Calculated properties

| Formula | Case | Method | Remark | Result |
|---|---|---|---|---|
| reaction Rh(hfac)(CO)2* + H* → Rh(CO)2* + Hhfac* on Rh(111) | Hhfac: hexafluoroacetylacetone (enol), hfac: hexafluoroacetylacetonate | harmonic transition-state theory on RPBE//rev-vdW-DF2 | the saddle is only one stage's, and another may be higher; DFT didn't follow the whole path | lg(k_f/s⁻¹) at 200 °C, site-normalised, unit coverages 3.4; lg(k_f/s⁻¹) at 300 °C, site-normalised, unit coverages 5.3; lg(k_f/s⁻¹) at 400 °C, site-normalised, unit coverages 6.6; log10(k_rev/s⁻¹) at 300 °C, per site at unit coverages 7.7 |
| reaction H₂* + F* → HF* + H* on Mo(110) precovered with 10.7 F per nm² | 1.12 nm² cell | harmonic transition-state theory on optB88-vdW//rev-vdW-DF2 | the same calculation in rev-vdW-DF2 missed its lab check on clean surfaces' barriers; an adsorbed state may be short-lived; the layer rearranges into a higher form than its reference, and a lower one may exist; the layer has a lower arrangement that the search missed | lg(k_f/s⁻¹) at 200 °C, site-normalised, unit coverages 2.2; lg(k_f/s⁻¹) at 300 °C, site-normalised, unit coverages 4.1; lg(k_f/s⁻¹) at 400 °C, site-normalised, unit coverages 5.4 |
| Si₂H₆* → 2 SiH₃* on Si-precovered Ru(0001) (11.8 Si/nm²) | 1.02 nm² cell | harmonic transition-state theory on r2SCAN+rVV10//rev-vdW-DF2 | the same calculation in rev-vdW-DF2 missed its lab check on clean surfaces' barriers; the layer has a lower arrangement that the search missed; a lower path, on which other bonds change too, may exist | log10 k_fwd (s⁻¹) at 200 °C 5.0; log10 k_fwd (s⁻¹) at 300 °C 6.1; log10 k_fwd (s⁻¹) at 400 °C 6.9; log10 of the reactive sticking probability at 300 °C -5.9 |
| AlH₂(N(CH₃)₃)* → AlH(N(CH₃)₃)* + H* on Ir(111) | - | harmonic transition-state theory on RPBE//rev-vdW-DF2 | - | log10 k_fwd (s⁻¹) at 200 °C 12.3; log10 k_fwd (s⁻¹) at 300 °C 12.5; log10 k_fwd (s⁻¹) at 400 °C 12.6 |